Computed values

Mo(acac)2* + H* → Mo(acac)* + Hacac* on Mo(321), Hacac: acetylacetone (enol), acac: acetylacetonate / harmonic transition-state theory on RPBE//rev-vdW-DF2 (remark: a much lower path may exist; DFT didn't follow the whole path) / log10 of the forward rate constant in s⁻¹ (200 °C, per site at unit coverages) -6.9 / log10 of the forward rate constant in s⁻¹ (300 °C, per site at unit coverages) -3.1 / log10 of the forward rate constant in s⁻¹ (400 °C, per site at unit coverages) -0.4 / log10 of the backward rate constant in s⁻¹ (300 °C, per site at unit coverages) -4.1
surface reaction CH3CH2CH2(ads) → CH3CH2CH(ads) + H(ads) on C49-TiSi2(021) with Si termination (lattice parameters a < c < b) / harmonic transition-state theory on r2SCAN+rVV10//rev-vdW-DF2 (remark: the same calculation in rev-vdW-DF2 missed its lab check on barriers) / log10 of the forward rate constant in s⁻¹ (200 °C) 3.4 / log10 of the forward rate constant in s⁻¹ (300 °C) 5.0 / log10 of the forward rate constant in s⁻¹ (400 °C) 6.2 / log10 of the backward rate constant in s⁻¹ (300 °C, per site at unit coverages) 8.2